Computed values

With r²SCAN, we obtain for orthorhombic La2Fe3Si5 (Ibam) a La 5d partial density of states at the Fermi level per eV per La atom of 0.36, a La 4f partial density of states at the Fermi level per eV per La atom of 0.064, a Fe 3d partial density of states at the Fermi level per eV per Fe atom of 0.66 and a Si 3p partial density of states at the Fermi level per eV per Si atom of 0.14.
Calculations on hexagonal Y2RhGa3 (P63/mmc) with r²SCAN yield a saturation magnetization of 0.039 T and an electron spin polarisation at εF of 28 %.
With HSE, we obtain for monoclinic EuMoH5 (P21/m) a calculated band gap of 0.53 eV.
Calculations on trigonal CsTlCaCl6 (P312) with r2SCAN+rVV10 shifted to the HSE06 gap yield a lowest photon energy with direct absorption coefficient α_dir ≥ 1 μm⁻¹ of 3.97 eV, a calculated excess of the optical onset over the energy gap of 0.17 eV, a lowest photon energy with direct absorption coefficient α_dir ≥ 10 μm⁻¹ of 4.11 eV, a direct contribution to the absorption coefficient at 589 nm of 0.00 per μm and an ideal PCE at 0.5 μm absorber thickness (direct transitions only) of 0.1 %.